DFT results

- w-boron nitride (#186), silicon replacing nitrogen (Si_N), 1 out of 18: SevenNet-l3i5 (machine-learned potential) energy of substitution 7.87 eV
- Na3BiO4 (P2/c), Sn substituting for Bi, 1 in 4: PBEsol energy of substitution -0.63 eV